clean p(2×2)-reconstructed Si₀.₅Ge₀.₅(100) surface with asymmetric dimers, O atom (bonded to Mo, and to Si of the surface) of intact adsorbed MoO2Cl2, adsorbed at a surface density of 0.82 × 10¹⁴ per cm² by PBEsol ΔSCF on r²SCAN+rVV10 geometries (remark: not checked against measurements; one random arrangement of the alloy; at best metastable, as a reacted form is lower; less sure, as electrons probably drifted into a level that the hole pulls down) -> O 1s binding energy minus that of O bonded to Mo in gaseous MoO₂Cl₂ -2.41 eV
platinum (Fm-3m, cubic), single B-step kink (close-packed step, triangular microfacet) on (111), modeled as a stepped and kinked (9 11 5) surface, not reconstructed, inter-kink distance = 6.9 Å, terrace width = 8.0 Å by PBEsol -> reduction in kink energy due to relaxation -13 meV, additional missing neighbours per kink compared with the unkinked step (within 3.32 Å) 1
bare Ta(110) slab, Xe atom (no bond to the surface) of reacted XeF2 (split into Xe (with no bond to the surface) and 2 × F (on Ta)), adsorbed at a surface density of 0.81 × 10¹⁴ per cm² by r²SCAN+rVV10 (remark: other products may be lower) -> z coordinate relative to the highest non-hydrogen atom of the slab without adsorbate 3.6 angstrom
2H-molybdenum(IV) telluride, I_Te by DD-RSH-CAM -> nearest-neighbour distance d_NN of I (neighbour: Mo), charge 0 2.73 angstrom, distance of the I atom from the lattice site, charge 0 0.05 angstrom, nearest-neighbour distance d_NN of I (neighbour: Mo), charge -1 2.77 angstrom, distance of the I atom from the lattice site, charge -1 0.07 angstrom
nitrogen-vacancy–fluorine complex near the interface of Al₂SiO₅-capped GaN(0001), Al₂SiO₅/GaN interface 2, nitrogen-polar (000-1) orientation of the GaN, 0.8 Å into the GaN by r2SCAN (remark: one site in one model; includes a wider rearrangement of the stack; not checked against measurements) -> binding energy of F relative to a free F atom (positive if bound), charge state +2 before and after binding 6.41 eV, binding energy of F relative to a free F atom (positive if bound), charge state +1 before and after binding 3.65 eV, fluorine binding energy referenced to the free atom (Fermi energy at the GaN valence-band maximum, positive if favourable) 6.22 eV, energy gain on capture of a neutral F atom from vacuum (Fermi level at the centre of the GaN gap, positive if exothermic) 5.39 eV
amorphous InGaO_x (In/Ga = 2/1), In atom (bonded to 6 O; 2.75 Å from the defect) at an O vacancy (charge +2; the missing O was bonded to 4 In; nearest metals In at 1.8 Å, In at 2.3 Å, In at 2.5 Å, In at 2.8 Å and Ga at 3.5 Å) by r2SCAN (remark: such values missed their lab check, which had only other elements; a learned potential made the glass; includes a lasting rearrangement of the glass) -> ¹¹⁵In NMR quadrupolar coupling parameter C_Q 145 MHz, asymmetry η_Q of the quadrupole coupling tensor 0.63
amorphous InGaO_x (In/Ga = 1/2), O atom (bonded to 2 In and 1 Ga; 2.65 Å from the defect) at an O vacancy holding two H (charge +2; as one H on metal and a hydroxyl; the missing O was bonded to 1 In and 2 Ga; nearest metals Ga at 1.9 Å, In at 2.2 Å, Ga at 2.5 Å, Ga at 2.8 Å and Ga at 3.6 Å) by r2SCAN (remark: such values missed their lab check; a learned potential made the glass) -> ¹⁷O quadrupole coupling C_Q (eQV_zz/h) 4.70 MHz, asymmetry η_Q of the quadrupole coupling tensor 0.41
amorphous-phase Ga₂O₃, reaction Ga-O + HF → Ga-F + H-O of one molecule with one Ga-O bond, one typical bond, r = 1.9 Å, θ(Ga–O–Ga) = 101°/137° to it, nearest neighbors of attacked Ga: 4 O, of leaving O: 3 Ga by rev-vdW-DF2 on r²SCAN+rVV10 geometries (remark: the same calculation in r2SCAN+rVV10 missed its lab check on reaction energies; a learned potential made the glass; other bonds change too; the search is unsure in glasses with a metal; the molecule falls apart with no barrier; includes a lasting rearrangement of the glass) -> energy of the product minus that of the free molecule plus the empty glass -0.07 eV
Ti2AlC (P63/mmc), interstitial F, most stable site, F next to 3 Al and 2 Ti, F taken from F2 gas by r2SCAN (remark: not checked against measurements) -> dissolution energy neglecting zero-point vibrations -3.21 eV, ZPE-corrected solution energy -3.21 eV
a single Pt adatom at a close-packed step of W(110) by transition-state theory on r²SCAN+rVV10 (remark: this method missed its lab check on barriers; the slab's magnetism may be an artefact) -> single-path rate of terrace migration by hopping at 25 °C 2.4 s⁻¹, single-path rate of terrace migration by hopping at 100 °C 510 s⁻¹, single-path rate of terrace migration by hopping at 250 °C 220000 s⁻¹, single-path rate of terrace migration by hopping at 400 °C 6.4e+06 s⁻¹
tantalum nitride Ta₄N₅ (I4/m, tetragonal), Sn interstitial migration by PBEsol on r²SCAN geometries (remark: not checked against measurements) -> migration barrier E_m (∥ [001]) 4.79 eV, upper bound on the migration barrier for three-dimensional diffusion 5.41 eV, transition-state solution energy of Sn, highest saddle, vs. elemental bulk Sn 10.19 eV
F_ad on Rh(100) by detailed balance with unit sticking on rev-vdW-DF2 (remark: this method missed its lab check on binding energies) -> base-10 logarithm of the desorption rate constant in s⁻¹ at 200 °C -28.0, base-10 logarithm of the desorption rate constant in s⁻¹ at 300 °C -20.6, base-10 logarithm of the desorption rate constant in s⁻¹ at 400 °C -15.4
HBr adsorbed on the α-quartz SiO₂(0001) surface bearing 9.7 F atoms per nm², molecularly adsorbed at 0.70 per nm² by r²SCAN+rVV10 -> slab deformation energy 0.02 eV, distortion energy of the adsorbate, E_dist,ads 0.00 eV, interaction energy of the deformed adsorbate and surface -0.22 eV, change in nonlocal dispersion energy on adsorption -0.11 eV, ΔZPE of adsorption 0.03 eV, maximum adsorbate vibrational wavenumber (harmonic approximation) 2631 cm⁻¹
amorphous InGaZnO4 (cooled at 3 K/ps), Ga atom (with a share of the trapped electrons; neighbours O at 1.89, 1.89 and 1.99 Å; nearest metal Zn at 2.50 Å; 1.43 Å from the defect) at an O vacancy with one H 2.4 Å away (charge -1; as H on metal; the missing O was bonded to 2 Ga and 1 Zn; the metals nearest to the vacant site are Zn at 1.4 Å, Ga at 1.4 Å, Ga at 2.0 Å, Zn at 3.4 Å and Zn at 3.7 Å) by r2SCAN (remark: a learned potential made the glass; it may ionize in a larger cell; metals trap two of the electrons, and in HSE06 such forms are almost never as stable as charge +1) -> change in atomic-sphere s occupancy Δn_s (same atom, with the defect minus without) 0.10
reaction SiHBr₃* → SiHBr₂* + Br* on Si-terminated ZrSi₂(021) (axes c < a < b) by harmonic transition-state theory on r²SCAN+rVV10//rev-vdW-DF2 (remark: the same calculation in rev-vdW-DF2 missed its lab check on barriers; the saddle is mainly another motion than the bond's breaking) -> log10 of the rate constant of the forward reaction in s⁻¹ at 200 °C 10.5, log10 of the rate constant of the forward reaction in s⁻¹ at 300 °C 10.8, log10 of the rate constant of the forward reaction in s⁻¹ at 400 °C 11.0, log10 of the reverse rate constant in s⁻¹ at 300 °C, per site at unit coverages -5.5, reactive sticking coefficient at 300 °C (log10) -1.9
amorphous InZnO_x (In/Zn = 1/2), O atom (of a hydroxyl; neighbours Zn at 2.02 Å (which has 4 O), In at 2.15 Å (6 O), In at 2.26 Å (6 O); H at 1.003 Å; 1.0 Å from the defect) at interstitial H (charge +1; as a hydroxyl; nearest metals Zn at 2.2 Å, Zn at 2.5 Å, In at 2.6 Å, In at 2.6 Å and In at 2.8 Å) by r2SCAN (remark: not checked against measurements; a learned potential made the glass; without the cell's charged background, about 0.2 eV higher per unit of positive charge; with the core hole its sign may differ) -> O 1s binding energy shift without final-state effects, relative to the O average in the defect-free film 0.49 eV, O 1s BE shift (initial state only, same atom, defective minus pristine) 1.55 eV
splitting of an adsorbed H₂ molecule into 2 H adatoms on H-precovered Ru(10-15), initial H coverage 14.8 nm⁻², A = 1.35 nm² by r²SCAN+rVV10//rev-vdW-DF2 (remark: the same calculation in rev-vdW-DF2 missed its lab check on clean surfaces' barriers; the layer has a lower arrangement that the search missed) -> E_a,app (from the gas-phase reactant) -0.45 eV, change in transition-state energy from the clean surface, with both energies relative to the gas 0.25 eV
wurtzite AlN (P63mc), Zr on Al's site next to interstitial N, in its lowest form at each charge by r2SCAN (remark: not checked against measurements) -> trap level E_t − E_v (+1/0) 1.33 eV, dε(+1/0)/dP, referenced to the VBM -6 meV/GPa, rate of change with pressure of E_C − E_T for the (+1/0) level 48 meV/GPa
a-HfO₂ on a-In₃GaZn₂O₈, Zn atom (bonded to 3 O at 1.97 to 2.15 Å and 1 Ga at 2.48 Å; 1.6 Å from the defect's centre; 1.3 Å into the amorphous In3GaZn2O8 from the interface) at an O vacancy (charge 0; 0.5 Å into the amorphous In3GaZn2O8 from the interface) in a stack by PBEsol ΔSCF on HSE06 geometries (remark: atoms' shifts narrowly missed their lab check; one small model of the interface) -> Zn 2p chemical shift relative to the same atom in the absence of the defect 0.24 eV, initial-state component of the Zn 2p CLS vs. the same atom in the defect-free cell 0.68 eV, ΔE_B^final(Zn 2p), screening term only, vs. the same atom without the defect -0.44 eV
H in a subsurface interstitial site below the Al-terminated (110) face of TiAl in the γ phase, indices of the four-atom cell, the most weakly bound atom of an adsorbed layer of 10.2 H atoms/nm² (7 per cell), with the others left on the surface, most stable site 2.15 to 5 Å deep by RPBE on rescaled rev-vdW-DF2 geometries (remark: the same calculation in rev-vdW-DF2 missed its lab check on pure metals) -> relative energy vs. surface H 0.30 eV
2×1-reconstructed (100) face of silicon with one hydrogen atom chemisorbed on every dimer atom, gain peak (mostly the Si-H stretch of SiH bonded to three Si; the higher in wavenumber of 2 such) in the infrared difference spectrum (after less before, reacting groups only, field normal to the surface, 20 cm-1 line width) of the step Si-H* + Mo(NtBu)2(NMe2)2 → Si-Mo(NtBu)2(NMe2)* + HNMe2, simulation cell of 1.2 nm² by r²SCAN+rVV10 (remark: the product may have lower forms) -> harmonic frequency ω 2188 cm⁻¹
amorphous In-Ga-Zn oxide (In:Ga:Zn = 1:2:1), In atom (bonded to 7 O at 2.13 to 2.59 Å), defect-free, quenched sample 5 by r²SCAN with semicore states (remark: such values missed their lab check, which had only other elements; a learned potential made the glass; the sign means little, as η is near 1) -> ¹¹⁵In NMR quadrupolar coupling parameter C_Q -217 MHz
bare α-Al2O3(1-102), ordered monolayer of the carboxylic acid C19H38O2 (R-COOH → RCOO* + H*, R = octadecyl, H* on a surface anion), 4.11 molecules per nm², 1 per cell by rev-vdW-DF2 -> number of gauche torsions along the tails, N_g 0 per cell, mean count of surface attachment bonds 2 per molecule, mean O_ads–Al_surf bond length 1.92 angstrom
adsorbed AlH₂Br on the Al-terminated ZrAl₃(110) slab in the D0₂₃ structure by RPBE//rev-vdW-DF2 (remark: the same calculation in rev-vdW-DF2 missed its lab check on binding energies) -> adsorption Gibbs free energy ΔG_ads(T, p) at T = 200 °C and p = 10 Pa, harmonic approximation -0.40 eV, adsorption Gibbs free energy ΔG_ads(T, p) at T = 300 °C and p = 10 Pa, harmonic approximation -0.14 eV, adsorption Gibbs free energy ΔG_ads(T, p) at T = 400 °C and p = 10 Pa, harmonic approximation 0.13 eV